First-principles data

With PBEsol on rescaled r2SCAN geometries, we obtain for the V_Al–S complex in Ni-Al compound Ni2Al3 [P-3m1, no. 164] (the lowest of the inequivalent Al sites) (remark: not checked against measurements; the lowest interstitial has a host atom off its site, which may take a high barrier to reach; in the undisturbed crystal it would dissolve less, bind to vacancies more strongly and perhaps move faster; includes the vacancy's move to another kind of site) a base-10 logarithm of the number of vacancies per host atom needed to bind half of the sulfur atoms at 100 °C of -40.3, a base-10 logarithm of the number of vacancies per host atom needed to bind half of the sulfur atoms at 400 °C of -22.5 and a base-10 logarithm of the number of vacancies per host atom needed to bind half of the sulfur atoms at 800 °C of -14.3.